We ran HSE06 on r2SCAN geometries on an O atom (bonded to 2 In, 1 Ga and 1 Zn; 2.95 Å from the defect) at an O vacancy (charge 0; the missing O was bonded to 2 In and 2 Zn; nearest metals In at 2.1 Å, Zn at 2.1 Å, Zn at 2.6 Å, In at 3.2 Å and In at 3.5 Å) in amorphous mixed oxide of indium, gallium and zinc in the atomic proportions 4:2:3 (remark: such values missed their lab check; a learned potential made the glass; it may ionize in a larger cell; includes a lasting rearrangement of the glass) and found that its quadrupole coupling C_Q of ¹⁷O is -2.80 MHz.

When an O atom (bonded to 1 In, 1 Ga and 1 Zn; 2.88 Å from the defect) at an O vacancy holding two H (charge +2; as one H on metal and a hydroxyl; the missing O was bonded to 1 In, 2 Ga and 1 Zn; nearest metals Ga at 1.7 Å, Ga at 2.2 Å, In at 2.4 Å, Zn at 2.5 Å and Zn at 3.6 Å) in amorphous mixed oxide of indium, gallium and zinc in the atomic proportions 1:2:1 is calculated with HSE06 on r2SCAN geometries (remark: such values missed their lab check; a learned potential made the glass; the sign means little, as η is near 1), the quadrupole coupling C_Q of ¹⁷O is 4.91 MHz.

We ran r²SCAN on an O atom (bonded to 2 In and 2 Ga at 1.93 to 2.30 Å) in amorphous In-Ga-Zn oxide (In:Ga:Zn = 3:1:1) (defect-free, quenched sample 3) (remark: such values missed their lab check; a learned potential made the glass) and found that its quadrupole coupling C_Q of ¹⁷O is -2.13 MHz and its field-gradient asymmetry η is 0.34.

We ran LAK on r2SCAN geometries on an O atom (bonded to 1 In, 1 Ga and 2 Zn; 2.91 Å from the defect) at an O vacancy holding one H (charge +1; as H on metal; the missing O was bonded to 1 Ga and 2 Zn; nearest metals Ga at 1.8 Å, Zn at 2.1 Å, Zn at 2.8 Å, In at 3.1 Å and Ga at 3.7 Å) in amorphous InGaZnO4 of low density (4.75 g/cm³) (remark: such values missed their lab check; a learned potential made the glass) and found that its quadrupole coupling C_Q of ¹⁷O is 1.46 MHz.